Calculated properties

compound & system & functional & remark & energy of the segregated solute minus that at its most stable site in bulk Cu [eV] \\
\hline
Ti diffusion within the Σ5 symmetric tilt grain boundary with (210) boundary plane and [001] tilt axis in fcc Cu & - & DFT-r2SCAN & this method missed its lab check & -0.39 \\
F interfacial diffusion along the coincidence boundary between Cu(111) and 3C-SiC(111) terminated by Si & 13:9 lattice match, 13.9° rotation, strains of -1.4% and -1.4% in SiC & DFT-r2SCAN & this method missed its lab check; an idealized interface & -2.40 \\
C diffusion along the coincidence interface of Cu(111) with W(110) & 10:8 surface cells in registry, relative rotation 5.3°, tungsten strained by -0.3% and -2.3% & DFT-PBEsol & the same calculation in r2SCAN missed its lab check; an idealized interface & -1.86 \\
Al diffusion along the coincidence interface of Cu(111) with Ta-terminated trigonal Ta2N(0001) & 13:9 lattice match, 13.9° rotation, strains of -1.2% and -1.2% in Ta$_2$N & DFT-PBEsol & the same calculation in r2SCAN missed its lab check; an idealized interface & -0.10 \\
Zn diffusion along the coincidence interface of Cu(111) with N-terminated TiN(111) & matched at 4:3 surface cells, rotated by 30°, TiN strained by -2.4% and -2.4% & DFT-PBEsol & the same calculation in r2SCAN missed its lab check; an idealized interface & -0.01 \\
Bi diffusion along the coincidence interface of Cu(111) with Ru(0001) & matched at 13:12 surface cells, rotated by 16.1°, Ru strained by -2.7% and -2.7% & RPBE & the same calculation in r2SCAN missed its lab check; an idealized interface & -0.57 \\